Q: What does r²SCAN+rVV10 give for Mn3As2 (P-3m1)?
A: The mass density is 5.72 g/cm^3, the decomposition energy (negative if stable) is 11 meV per atom and the cohesive energy of the solid is 3.70 eV per atom.

Task: estimate the r²SCAN+rVV10 result for In5HgNi6 (No. 47).
Answer: mass density 9.26 g/cm^3, decomposition energy (negative if stable) 34 meV per atom, cohesive energy of the solid 3.77 eV per atom and total DOS at the Fermi energy 0.45 per eV per atom

Task: estimate the r²SCAN+rVV10 result for RbB2F7 (No. 44).
Answer: mass density 2.47 g/cm^3, decomposition energy (negative if stable) 38 meV per atom and cohesive energy of the solid 5.10 eV per atom

Task: estimate the DFT-r2SCAN result for ZrScCN (No. 123).
Answer: mass density 5.49 g/cm^3, cohesive energy of the solid 6.97 eV per atom and total DOS at the Fermi energy 0.131 per eV per atom

Q: What does r²SCAN+rVV10 give for SrGeI4 (No. 11)?
A: The mass density is 4.60 g/cm^3, the decomposition energy (negative if stable) is 22 meV per atom and the cohesive energy of the solid is 3.07 eV per atom.

Q: What does r²SCAN+rVV10 give for SrAcClF4 (R3m)?
A: The mass density is 5.75 g/cm^3 and the cohesive energy of the solid is 5.67 eV per atom.

Q: What does r²SCAN+rVV10 give for PdBr2F (No. 71)?
A: The mass density is 5.00 g/cm^3, the decomposition energy (negative if stable) is 76 meV per atom, the cohesive energy of the solid is 2.73 eV per atom and the total DOS at the Fermi energy is 0.07 per eV per atom.

Q: What does DFT-r2SCAN give for AlCsSbBr7 (No. 8)?
A: The mass density is 3.64 g/cm^3, the decomposition energy (negative if stable) is 18 meV per atom and the cohesive energy of the solid is 2.86 eV per atom.

Q: What does r²SCAN+rVV10 give for CsIF2 (No. 12)?
A: The mass density is 4.52 g/cm^3, the decomposition energy (negative if stable) is 3 meV per atom and the cohesive energy of the solid is 3.05 eV per atom.

Task: estimate the r²SCAN+rVV10 result for Be3SrO4 (No. 190).
Answer: mass density 3.67 g/cm^3, decomposition energy (negative if stable) -4 meV per atom and cohesive energy of the solid 6.16 eV per atom

Task: estimate the DFT-r2SCAN result for SnTl3KS3 (No. 9).
Answer: mass density 6.17 g/cm^3 and cohesive energy of the solid 3.03 eV per atom

Task: estimate the DFT-r2SCAN result for LuCaNaH6 (No. 174).
Answer: mass density 4.19 g/cm^3, decomposition energy (negative if stable) -21 meV per atom and cohesive energy of the solid 3.00 eV per atom

Q: What does r²SCAN+rVV10 give for Ga2Cu2Te3S (No. 5)?
A: The mass density is 5.76 g/cm^3, the decomposition energy (negative if stable) is 29 meV per atom and the cohesive energy of the solid is 3.50 eV per atom.

Q: What does DFT-r2SCAN give for CaDyS2 (Fd-3m)?
A: The mass density is 5.10 g/cm^3, the decomposition energy (negative if stable) is 21 meV per atom and the total DOS at the Fermi energy is 0.34 per eV per atom.

Q: What does DFT-PBEsol give for AlLi3F6 (No. 148)?
A: The mass density is 2.86 g/cm^3.

Task: estimate the DFT-r2SCAN result for Mg2K2TeO6 (No. 12).
Answer: mass density 3.83 g/cm^3, decomposition energy (negative if stable) -34 meV per atom and cohesive energy of the solid 4.33 eV per atom